Crystal  Space group  Case  Method  Remark  Result
RuAlCl₆  R-3m  -  HSE06  not the ground state  largest atomic spin magnetic moment 0.868 μB
Rb₂CrF₅  P4/mmm  +4.5% biaxial strain in the (001) plane  PBEsol+U  -  largest atomic spin magnetic moment 2.926 μB
nickel(II) stannate (NiSnO₃)  R-3  -2.25% uniaxial strain along [11-20]  PBEsol  -  largest atomic spin magnetic moment 1.566 μB; strain energy 3.509 meV per atom; stress along the uniaxial loading direction (positive for tension) -4.448 GPa
Rb4RuO4  C2/m  -  PBEsol  -  largest atomic spin magnetic moment 1.028 μB
Rb₂LiMoF₆  Fm-3m  -  r2SCAN  -  largest atomic spin magnetic moment 1.973 μB
RbCeS₂  R-3m  +2.4% uniaxial strain along [1-100]  r2SCAN  -  largest atomic spin magnetic moment 1.000 μB; strain energy 3.464 meV per atom; stress along the uniaxial loading direction (positive for tension) 1.550 GPa
K3MgCuBiO6  C2  -  rev-vdW-DF2  -  largest atomic spin magnetic moment 0.563 μB
CdCrF₆  R-3  on the lattice of ZnCrF6  r2SCAN  -  largest atomic spin magnetic moment 1.715 μB